First-principles data

| Crystal | Symmetry | Case | Theory | Remark | Result | measured |
|---|---|---|---|---|---|---|
| cubic Ga<sub>4</sub>Sb<sub>3</sub>P | P-43m | (001) biaxial strain, ε = -0.5% | optB88-vdW | - | average DOS within approximately ±0.2 eV of the Fermi level 0.019 states/eV per atom | - |
| trigonal Rh<sub>3</sub>Si<sub>2</sub> | P-3m1 | (10-10) biaxial strain, ε = -3% | PBEsol | - | average DOS within approximately ±0.2 eV of the Fermi level 0.226 states/eV per atom; E<sub>strain</sub> 27.06 meV/atom; average in-plane stress (tensile positive) -10.66 GPa | - |
| hexagonal Pd<sub>6</sub>GeSi<sub>2</sub> | P-62m | - | r²SCAN+rVV10 | - | average DOS within approximately ±0.2 eV of the Fermi level 0.202 states/eV per atom | - |
| Ta2CN | P3m1 | -1% biaxial strain in the (0001) plane | r2SCAN | - | average DOS within approximately ±0.2 eV of the Fermi level 0.528 states/eV per atom; Fermi-surface average of v<sub>F</sub> 3.695 10⁵ m/s; E<sub>strain</sub> 2.643 meV/atom; average in-plane stress (tensile positive) -3.099 GPa | - |
| tetragonal CaRuO<sub>2</sub>Se | P4/mmm | - | PBEsol | - | average DOS within approximately ±0.2 eV of the Fermi level 0.549 states/eV per atom | - |
| tetragonal Pb<sub>2</sub>NbTiO<sub>6</sub> | P4/mmm | - | LDA | - | average DOS within approximately ±0.2 eV of the Fermi level 0.255 states/eV per atom; highest spin moment of any atom 0.001 μ_B | - |
| ZrTiS4 | I-4m2 | +2% biaxial strain in the (110) plane | PBE | doubtful | average DOS within approximately ±0.2 eV of the Fermi level 0.082 states/eV per atom | - |
| V4GeSn3 | P2/m | - | MS2 | doubtful | average DOS within approximately ±0.2 eV of the Fermi level 0.832 states/eV per atom; spin polarization around the Fermi energy 1.32 %; highest spin moment of any atom 1.207 μ_B | - |
| tetragonal ZrCuSi<sub>2</sub> | P4/nmm | - | r2SCAN | - | average DOS within approximately ±0.2 eV of the Fermi level 0.376 states/eV per atom | - |
| orthorhombic SbBN<sub>2</sub> | Cmm2 | - | SCAN | - | average DOS within approximately ±0.2 eV of the Fermi level 0.346 states/eV per atom; Fermi-surface average of v<sub>F</sub> 4.722 10⁵ m/s | - |
| rhombohedral iron palladium (FePd) | R-3m | (0001) biaxial strain, ε = -2% | PBE | - | average DOS within approximately ±0.2 eV of the Fermi level 0.752 states/eV per atom; Fermi-surface average of v<sub>F</sub> 4.273 10⁵ m/s; spin polarization around the Fermi energy -61.76 %; highest spin moment of any atom 2.877 μ_B | unstrained FePd (CuAu type, P4/mmm): ordered moment = 2.9 μB (for Fe, ordered state) |
| hexagonal Ru<sub>3</sub>Pt | P-6m2 | - | PBEsol | - | average DOS within approximately ±0.2 eV of the Fermi level 1.045 states/eV per atom | - |
| Rh2NiCu | Cm | +1.5% uniaxial strain along [100], other dimensions held | r2SCAN | - | average DOS within approximately ±0.2 eV of the Fermi level 1.381 states/eV per atom; Fermi-surface average of v<sub>F</sub> 2.178 10⁵ m/s | - |
| orthorhombic BAlNSb | Pmm2 | external pressure of 12 GPa | LAK | - | average DOS within approximately ±0.2 eV of the Fermi level 0.189 states/eV per atom; Fermi-surface average of v<sub>F</sub> 8.309 10⁵ m/s | - |
| TaWSe<sub>4</sub> | - | ultrathin sheet, biaxially strained in plane by +1.5% | LDA | - | average DOS within approximately ±0.2 eV of the Fermi level 0.521 states/eV per atom | - |
| orthorhombic Ga<sub>3</sub>AlN<sub>2</sub>As<sub>2</sub> | Cmm2 | biaxially strained by +1% in the (001) plane, cell otherwise fixed | LDA | - | average DOS within approximately ±0.2 eV of the Fermi level 0.126 states/eV per atom | - |
| tetragonal Ba<sub>2</sub>FeMoSe<sub>6</sub> | I4/m | external pressure of 3 GPa | LDA | doubtful | average DOS within approximately ±0.2 eV of the Fermi level 0.611 states/eV per atom; spin polarization around the Fermi energy -60.38 %; highest spin moment of any atom 2.274 μ_B | - |
| trigonal AuNiPdSb | P3m1 | - | PBEsol | doubtful | average DOS within approximately ±0.2 eV of the Fermi level 0.663 states/eV per atom; Fermi-surface average of v<sub>F</sub> 3.796 10⁵ m/s | - |
| SnReS4 | P3m1 | - | TPSS | - | average DOS within approximately ±0.2 eV of the Fermi level 0.402 states/eV per atom; spin polarization around the Fermi energy 77.90 %; highest spin moment of any atom 0.798 μ_B | - |
| TiSnS<sub>2</sub>Se<sub>2</sub> | - | ultrathin sheet, biaxially strained in plane by +1% | LDA | - | average DOS within approximately ±0.2 eV of the Fermi level 0.164 states/eV per atom; E<sub>strain</sub> 1.768 meV/atom; average in-plane stress (tensile positive) 0.843 N/m | - |
| monoclinic AgAl | Pm | biaxially strained by +3% in the (001) plane, cell otherwise fixed | PBEsol | - | average DOS within approximately ±0.2 eV of the Fermi level 0.300 states/eV per atom; E<sub>strain</sub> 19.68 meV/atom; average in-plane stress (tensile positive) 6.034 GPa | - |
| trigonal CoCuIn | P3m1 | (0001) biaxial strain, ε = +0.5% | LDA | - | average DOS within approximately ±0.2 eV of the Fermi level 0.739 states/eV per atom; E<sub>strain</sub> 0.641 meV/atom; average in-plane stress (tensile positive) 1.687 GPa | - |
| hexagonal dihafnium sulfide (Hf<sub>2</sub>S) | P6<sub>3</sub>/mmc | (0001) biaxial strain, ε = -0.8% | PBE | - | average DOS within approximately ±0.2 eV of the Fermi level 0.432 states/eV per atom; E<sub>strain</sub> 1.879 meV/atom; average in-plane stress (tensile positive) -1.851 GPa | - |
| monoclinic MoFeB<sub>8</sub> | C2/m | - | PBE+rVV10L | - | average DOS within approximately ±0.2 eV of the Fermi level 0.103 states/eV per atom | - |